{"formula": "TaMo3S8", "sg": "Imm2, no. 44", "xc": "r²SCAN+rVV10", "DOS within ~0.4 eV of E_F [states/eV per atom]": 0.250}